Ba1 La1 Ni1 O6 Ru1 (I-4, #82), (100) surface, 11.1 Å film | r2SCAN+rVV10 | ionization potential 5.4 eV
MgPbS2 (R-3m), (11-20) surface, 3.9 Å film | r2SCAN | ionization potential 5.6 eV
Cd1 Cl6 K1 Sb1 (P312, #149), (11-20) surface, 3.4 Å film | N12-SX | ionization potential 7.2 eV
Ta2Cr2O11 (R-3m), sheet, 1 layer | HSE06+D3 | ionization potential 9.4 eV
Ac1 F1 I2, sheet | PBEsol | ionization potential 6.6 eV
Cd2 P2 Ra1 (P-3m1, #164), (11-20) surface, 4.4 Å film | r2SCAN | ionization potential 3.9 eV
NiO2, F substituting for O in a sheet, 1 in 24 | r2SCAN (remark: doubtful) | ionization potential 7.5 eV
hexagonal La2O3 (P-3m1), (10-11) surface, 11.8 Å film | mTASK | ionization potential 1.6 eV
I3 In2 Na1 (Immm, #71), (001) surface, 7.2 Å film | r2SCAN | ionization potential 5.3 eV
Cu2 S3 Si1 (Fdd2, #43), (010) surface, 16.5 Å film | HSE12s | ionization potential 6.2 eV
WMoS3Se (C2/m), sheet, 2 layers | HSE06+D3(BJ) | ionization potential 6.0 eV
C1 I2 Y2 (P-3m1, #164), sheet, 3 layers | optB88-vdW | ionization potential 5.4 eV
ordered In0.5Al0.5As (P3m1, #156), (11-20) surface, 4.1 Å film | PBEsol | ionization potential 5.6 eV
MgCdZn2Te4 (R3m), (11-20) surface, 8.8 Å film | r2SCAN | ionization potential 5.6 eV
Ge2 Sn1 (C2/m, #12), (100) surface, 9.0 Å film, hydrogen-capped | PBEsol | ionization potential 4.7 eV
K2NaNbSe4, (100) film, about 12 Å thick (on the ordered crystal's own axes), with Te for the outermost Se | TM | ionization potential 5.6 eV
K1 O1 Tl1 (C2/m, #12), (010) surface, 5.4 Å film | PBEsol | ionization potential 3.3 eV
Cu1 In1 S2 (Pna2_1, #33), (010) surface, 11.6 Å film | LDA | ionization potential 5.3 eV [observed: Cu1 In1 S2 (I-42d): ionisation energy 5.05 eV]
Ni1 O6 V2 (Amm2, #38), (010) surface, 8.0 Å film | r2SCAN+rVV10 | ionization potential 7.1 eV
ordered Mg0.5Zn0.5S (Pnma, #62), (001) surface, 6.9 Å film | r2SCAN+D3(BJ)-ATM | ionization potential 6.4 eV
Hf2 S1 Se5 Sn1 (Cm, #8), sheet, 1 layer | LDA | ionization potential 6.0 eV
S2 Sn1 Sr1 (Pmn2_1, #31), (110) surface, 11.7 Å film | PBEsol | ionization potential 3.2 eV
Ga2 In1 Se1 Te2 (Cm, #8), sheet, 1 layer | PBEsol+D3 | ionization potential 5.1 eV
KCaClBr2 (Cmcm), (100) surface, 8.4 Å film | PBEsol | ionization potential 6.0 eV